- tetragonal copper dialuminide (I4/mcm, tetragonal), Nb diffusion via vacancies, on Al's site, paired with a vacancy of Al: PBEsol on r2SCAN geometries (remark: not checked against measurements; activation energies built on it missed their lab check) barrier to migration parallel to the (110) plane 1.62 eV, upper bound on the 3D migration barrier 3.14 eV, E_saddle,max (solute hops) − E_min (solute–vacancy pair) 1.55 eV
- cubic tantalum(IV) carbide (Fm-3m, cubic), interstitial Sn diffusion: r2SCAN (remark: not checked against measurements) migration barrier in all three dimensions 3.79 eV, solution energy at the highest saddle point, relative to bulk Sn 16.99 eV, energy cost of the true interstitial over the most stable form, where it replaces a host atom on its site 2.30 eV, interstitial migration energy Em along a path that never takes a substitutional site 1.49 eV